Simulation summary

ZrTiSi2 in Pmn21, Ge substituting for Si (next to 2 Si, 4 Ti and 3 Zr), 1 in 16
functional: PBE
density of states within about 0.4 eV of the Fermi level: 0.360 states/eV per atom

InGaAl2O6 in Cm, Pb substituting for In, 1 in 4
functional: PBEsol
net spin moment of the cell: 0.926 μB
largest spin moment on one atom: 0.123 μB

Ge2N2O in Cmc21, (010) face, 8.8 Å film
functional: PBEsol
electron affinity: 4.90 eV

TiVCo6N2 in Fm-3m
functional: MACE-MPA-0 (machine-learned potential)
volume: 10.4 Å³ per atom

ordered Hf0.25Zr0.75O2 in I-42m, neutral vacant Zr site (8-fold site), 24-atom cell
functional: r2SCAN
mean outward shift of the defect site's first shell of neighbours: 0.145 Å
largest shift of a host atom: 0.265 Å

AuAg3 in P63/mmc, (0001) face, 7.1 Å film
functional: LDA
remark: doubtful: it includes the strain energy of another functional's geometry
surface energy: 1.17 J/m²

Li3PS4 in I-42m, (100) face, 8.3 Å film
functional: PBEsol
ionization potential: 5.75 eV

ordered Mg0.5Zn0.5Te in P3m1, (11-20) face, 6.6 Å film
functional: PET-OMat-S (machine-learned potential)
surface energy: 0.24 J/m²

ordered Ga0.5Al0.5Bi in P3m1, (11-20) face, 11.2 Å film
functional: PBE
electron affinity: 3.89 eV

ordered Cd0.2Hg0.8Te in R3m, (11-20) face, 9.2 Å film
functional: PBEsol
surface energy: 0.19 J/m²

beta-LiAg in Pm-3m, (110) face, 4.4 Å film
functional: PW91
density of states within about 0.2 eV of the Fermi level: 0.308 states/eV per atom

Bi2Sb2SeTe5, 2D slab
functional: PBEsol
remark: doubtful
electron affinity: 4.52 eV

HfS2 in P63/mmc, 2D slab, 1 layer
functional: HSE06
ionization potential: 7.58 eV

YSc2N3 in I4/mmm
functional: r2SCAN
remark: doubtful
mean electron mass: 0.23 electron masses

α-LiAlO2, (11-20) face, 5.7 Å film
functional: PBEsol
ionization potential: 6.05 eV

In5GaN6 in P3m1, neutral N vacancy (site 3 of 6), 36-atom cell, from the pure elements
functional: LDA
remark: doubtful: it includes the strain energy of another functional's geometry
defect formation energy: 2.33 eV

hcp Mg in P63/mmc, neutral N interstitial, 36-atom cell
functional: PBE
density of states within about 0.4 eV of the Fermi level: 0.398 states/eV per atom

TaSiC2 in P3m1, P substituting for C (site 5 of 6), 1 in 18
functional: PBE
remark: doubtful: it includes the strain energy of another functional's geometry
substitution energy: 0.32 eV

chalcopyrite AgGaS2 in I-42d, (110) face, 7.9 Å film
functional: PBE
remark: doubtful: it includes the strain energy of another functional's geometry
surface energy: 0.30 J/m²

ordered W0.5Mo0.5N in P3m1
functional: PBEsol
density of states within about 0.2 eV of the Fermi level: 0.643 states/eV per atom
mean Fermi velocity: 3.738 10⁵ m/s
shear modulus (Hill average): 77.42 GPa
Young's modulus (Hill average): 213.9 GPa
elastic constant C11: 373.8 GPa
elastic constant C12: 208.5 GPa

ordered Al0.5Ga0.5As in Cm, (010) face, 7.9 Å film
functional: AM05
remark: doubtful: it includes the strain energy of another functional's geometry
surface energy: 0.62 J/m²

NiO in R-3m, neutral vacant Ni site, 28-atom cell
functional: vdW-DF-cx
net spin moment of the cell: 0.000 μB
largest spin moment on one atom: 1.272 μB

PdNiGe in P4/nmm, (100) face, 9.1 Å film
functional: rev-vdW-DF2
work function: 4.89 eV

monoclinic LiYO2, (010) face, 15.2 Å film
functional: PBEsol
mean distance to the nearest neighbour: 1.968 Å
distance between the film's outermost nuclei: 13.41 Å
shortest distance between two atoms: 1.828 Å